DFT results

Crystal, Symmetry, Method, Result
tetragonal HgS4SeZn4, "I-4, no. 82", DFT-HSE06, calculated least direct gap 2.43 eV
monoclinic LuO6ScSr3, "C2, no. 5", DFT-HSE06, calculated least direct gap 5.41 eV; calculated band gap with spin-orbit coupling 5.18 eV